* near-interfacial V_O defect containing 2 added H atoms, m-HfO2(001) on a-SiO2, within monoclinic HfO2, 1.5 Å away from interface no. 1: r2SCAN (remark: one site in one model; one charge is only metastable; the same calculation in HSE06 missed its lab check) defect level (-1/-2) measured from the valence band edge of monoclinic HfO2 4.67 eV
* gas-phase dissociative ionization e⁻ + Mo(NtBu)2H2 → Mo(NtBu)2H⁺ + H + 2 e⁻: PBE0-D3(BJ)//ωB97X-D3(BJ) (remark: not checked against measurements) 0 K thermochemical threshold energy 9.46 eV
* the gas-phase reaction La(NMe2)3 + H2O → La(NMe2)2(OH) + HNMe2: CCSD(T)//ωB97M-V (remark: not checked against measurements; the saddle lies below the separated products; the reactants first form a complex; a lower saddle may have been missed; the barrier from the reactants' complex may be much higher) ΔH^‡ at 298 K for one step, referenced to isolated reactants -75.3 kJ/mol
* clean Cu(111) surface, reaction Hf(NMe2)4 → Hf(NMe2)3* + NMe2* (Hf(NMe2)4 = tetrakis(dimethylamido)hafnium) at a full inhibitor layer of iodoethane (bound by EtI → C2H5* + I*; 2.7 per nm²), 10 Pa gas pressure, 1.48 nm² cell: transition-state theory on optB88-vdW//r2SCAN+rVV10 (remark: not checked against measurements; an unconfirmed saddle; the inhibitors move aside, over an unknown barrier; the product can fall back, so it assumes a further step that takes 1 s; with estimated vibrations) base-10 logarithm of the per-site net rate in s⁻¹ at 150 °C, assuming no competing reactions -18.8, base-10 logarithm of the per-site net rate in s⁻¹ at 250 °C, assuming no competing reactions -18.7, base-10 logarithm of the per-site net rate in s⁻¹ at 350 °C, assuming no competing reactions -18.7
* intermetallic K6ZnBi5 (Pmmn), r2SCAN cell and atomic positions, with b > c > a: LAK (remark: without dispersion, so weakly bound layers or chains may lie too far apart; its Fermi surface is small, so slight doping could change this greatly) ballistic-limit conductance per cross-sectional area, current crossing the (111) plane 0.0798 ×10¹⁵ S/m²
* reaction AsO(OH)2(g) + e⁻ → As(OH)2⁺(g) + O(g) + 2e⁻: ωB97M-V//ωB97X-D3(BJ) (remark: not checked against measurements) 0 K thermochemical threshold energy 10.98 eV
* amorphous InGaZnO4 of low density (5.53 g/cm³), In atom (bonded to 6 O; 3.47 Å from the defect) at interstitial H (charge +1; as a hydroxyl; nearest metals Ga at 2.4 Å, Ga at 2.6 Å, Zn at 2.6 Å, Zn at 2.9 Å and Ga at 3.0 Å): LAK on r2SCAN geometries (remark: such values missed their lab check, which had only other elements; a learned potential made the glass; the sign means little, as η is near 1) quadrupole coupling constant C_Q of ¹¹⁵In 177 MHz
* reaction MoI4(g) + 3 SiH3CH3(g) → MoSi2(s) + SiI4(g) + 9/2 H2(g) + 3 CH3(g): CCSD(T) with measured sublimation enthalpies and rev-vdW-DF2's formation energy of the solid enthalpy of reaction at 298 K 1.77 eV
* aqueous [ZrF4(H2O)4], dodecahedral, singlet: ωB97M-V/SMD//B3LYP-D4 with no outer waters minimum Zr–F Wiberg bond order 0.62, highest Wiberg bond index (WBI) between Zr and F 0.63, min. Zr–O(aqua) Wiberg bond order (WBO) 0.25, largest Zr–O(water) Wiberg bond index 0.27
* 3-atom Sn cluster on α-cristobalite SiO2(101) at 4.9 F nm⁻², adsorption only, no surface reaction: r2SCAN+rVV10 (remark: this method missed its lab check) energy of the heaped or upright form less the flat-lying form 0.10 eV
* c-Si, vacancy–gallium complex (V_Si–Ga_Si), charge -1, spin 1, about C3v symmetry, nucleus: Si with 3 Si at 2.37 Å, with the most spin, mean of 3 alike: DD-PBE0 on HSE06 geometries atomic spin population (Voronoi partitioning) 0.359 electrons
* amorphous In-Ga-Zn oxide (In:Ga:Zn = 5:1:6), Zn atom (bonded to 5 O at 1.96 to 2.40 Å), defect-free, quenched sample 1: HSE06 on r2SCAN geometries (remark: such values missed their lab check; a learned potential made the glass) C_Q(⁶⁷Zn) -17.4 MHz
* the reaction HCOOH* → CHOH* + O* on Mo(110) precovered with 5.3 Cl per nm², 1.12 nm² cell: RPBE//rev-vdW-DF2 (remark: not checked against measurements; the layer rearranges into a higher form than its reference, and a lower one may exist) reaction energy at infinite separation of the adsorbed species -0.98 eV
* bilayer van der Waals heterostructure of PtSe2 on SnS2 in the antiparallel AbC AcB configuration, sites labeled bottom to top, uppercase for anions and lowercase for cations, strained to the same lattice parameter: LDA (remark: not checked against measurements) vertical distance between the nearest atomic planes of adjacent layers 2.776 Å, change in electrostatic potential from the bottom vacuum to the top vacuum 141.1 mV, wavenumber of the rigid-layer shear mode 19.8 1/cm, ω_LBM (rigid layers) 32.5 1/cm
* cubic TiSrO3, tantalum atom occupying a strontium lattice site (Ta_Sr): DD-RSH-CAM (remark: spin-orbit coupling matters here, and is left out; less sure for a partly filled d or f shell) (3+/2+) triple donor level above the valence band 3.80 eV, (3+/2+) triple donor level below the conduction band 0.47 eV
* hydroxylated m-ZrO2(-111) (4.5 bridging OH nm⁻²), reaction O-H* + O-Hf(NEtMe)3* → (O)2Hf(NEtMe)2* + HNEtMe (later ligand exchange; following O-H* + Hf(NEtMe)4 → O-Hf(NEtMe)3* + HNEtMe; the grafted Hf is bonded to two O of the surface), 1.33 nm² supercell: RPBE//r2SCAN+rVV10 (remark: not checked against measurements) ΔEr at the best site identified, products at infinite separation -0.64 eV, reaction energy, final state = products on the surface before desorption 0.21 eV
* Σ33 (554)[1-10] symmetric tilt grain boundary in bcc W: r2SCAN shortest W-W contact 2.42 Å
* gas-phase reaction CoCp(CO)2 + SiCl(OSiH3)3 → CoCl(CO)2 + Si(OSiH3)3(cyclo[CHCHCHCHCH]), second reactant: a molecular model of a chloride; surface modeled: silica: ωB97X-D3(BJ) Δ‡S at 298 K and 1 bar (triplet path, vs. separated reactants) -221.0 J/(mol K), zero-point energy contribution to the activation enthalpy relative to the separated reactants on the triplet pathway -3.6 kJ/mol
* BOC(CH3)(CHC(CH3)(O))/Rh(111): r2SCAN+rVV10//rev-vdW-DF2 (remark: the same calculation in rev-vdW-DF2 missed its lab check; the slab's lower magnetic state isn't used) ΔE_form (ref. BH3(g), H2O(g), CH4(g), H2(g)) 2.04 eV
* O-terminated TiN(111) (1 ML of O on the sites of the next N layer, with H on one third of the O atoms), C atom (in C6H18HfN3; bonded to 3 H and N; one of 6 alike) of the adsorbed product of the step O-H* + Hf(NMe2)4 → O-Hf(NMe2)3* + HNMe2, surface concentration Γ = 1.08 nm⁻²: RPBE ΔSCF on r2SCAN+rVV10 geometries (remark: its lab check passed, but had no case like this; an idealized termination; the product may have lower forms; the hole is probably overscreened in this small cell) Fermi-referenced C 1s XPS binding energy calibrated to a single measured peak 286.26 eV
* Cl on the Si site at the (113) twin boundary in C54 TiSi2, area per solute 0.72 nm², axis convention a < b < c: RPBE (remark: not checked against measurements) solute segregation energy to the energetically preferred site from a substitutional site in bulk TiSi2 (negative if bound) -0.90 eV
* fluorinated α-Al2O3(0001) with 15.3 F/nm², reaction Al(dmae)2* + F* → Al vacancy + AlF(dmae)2(g) (dmae = 2-dimethylaminoethoxide) at a top Al atom (originally bonded to 3 O and 3 F), 1.37 nm² supercell: ωB97M-V//r2SCAN+rVV10 (remark: not checked against measurements; a state may be metastable) E_des(etch product) 3.26 eV
* HfCp2Me2 adsorbed on bare β-Mo2N(001), not dissociated, surface concentration 0.69E14 cm-2: rev-vdW-DF2 (remark: the same calculation in r2SCAN+rVV10 missed its lab check; partly dissociated, with a bond stretched by over 18%; the surface is metastable, as it has a lower form) E_slab+ads − E_slab − E_ads,free -2.24 eV
* 4H-SiC (P6_3mc), interstitial tungsten atom (W_i), μ_tot(q = +3) = 1 μB, μ_tot(q = +2) = 0 μB: HSE06 (3+/2+) triple donor level above the valence band 0.60 eV, (3+/2+) triple donor level below the conduction band 2.54 eV
* polar orthorhombic (Pca21) Hf0.5Zr0.5O2 with Ce on 18.8% of the cation sites, stress-free, one quasi-random Hf13Zr13Ce6O64 cell, uniform polarization reversal with the polar and spacer layers swapping roles: HSE06 on r2SCAN+rVV10 geometries computed energy gap (at the transition state) 3.95 eV
* non-polar orthorhombic (Pbcn) HfO2 with Ce on 6.25% of the cation sites, with the dopants filling adjacent cation planes in turn, normal to the polar phase's b axis, Hf30Ce2O64 cell at its equilibrium lattice parameters: r2SCAN (remark: not checked against measurements) total energy relative to the ferroelectric orthorhombic phase (Pca21) 22.4 meV per formula unit
* one Ir atom on suspended single-layer 1H-WSe2 with one O substituting for Se on the upper side, adsorption from the upper side, relaxed: r2SCAN+rVV10 atoms-in-molecules (AIM) charge on Ir -0.14 e, Hirshfeld spin moment of Ir 0.52 Bohr magnetons, net magnetic moment (spin) 1 Bohr magnetons, r_min(Ir–Se) 2.32 Å, r_min(Ir–W) 2.37 Å
* gaseous MoCl3(NH2), name: amidotrichloromolybdenum: ωB97X-D3(BJ) Mo Hirshfeld charge 0.65 e, Hirshfeld charge per Cl atom -0.20 e, stockholder (Hirshfeld) charge on the amido ligand -0.04 e, Hirshfeld spin population on the Mo atom 1.58, minimum Hirshfeld atomic spin population ρs(Cl) 0.09, maximum Hirshfeld atomic spin population for Cl 0.17
* additional molybdenum atom in the amorphous Al2O3 matrix, mean of per-cell minimum-energy sites: PBEsol on r2SCAN geometries (remark: not checked against measurements; a learned potential made the glass; this method may prefer other sites) (4+/3+) transition level above the valence band 1.17 eV, (3+/2+) triple donor level above the valence band 2.37 eV, (2+/+) double donor level above the valence band 2.77 eV, (+/0) donor level above the valence band 2.93 eV
* bare Si(001)-(2×1) surface, biaxial strain −3.0%, reaction Sn (adatom) + Si (top layer) → Sn (top layer) + Si (adatom) (an adatom's exchange into the top layer), 2.22 nm² supercell: HSE06-D3(BJ)//r2SCAN+rVV10 (remark: not checked against measurements) activation energy Ea 1.65 eV, reverse barrier 1.02 eV
* a shorted capacitor of wurtzite Al0.67Sc0.33N (0001) between Si-ended CoSi2(111) electrodes, 8 cation planes thick, ordered alloy with zigzag chains of the rarer cation, fluorite-type CoSi2 strained to fit the film, abrupt single-domain model, at the interface that the polarization points toward: r2SCAN+rVV10 (remark: not checked against measurements; an electrode reconstructed) number of contacts per unit area between film Sc and electrode Co atoms 4.8 per nm², shortest distance from a film scandium atom to an electrode cobalt atom 2.84 Å, average length of interfacial contacts between Sc atoms of the film and Co atoms of the electrode 3.18 Å, number of contacts per unit area between film Al and electrode Co atoms 1.2 per nm², shortest distance from a film aluminum atom to an electrode cobalt atom 2.88 Å, average length of interfacial contacts between Al atoms of the film and Co atoms of the electrode 2.88 Å
* the gas-phase dissociation WCl3(OH)⁺ → WCl3⁺ + OH: ωB97M-V//ωB97X-D3(BJ) (remark: not checked against measurements; a ground state's spin is unsure) energy change on dissociation at 0 K 4.69 eV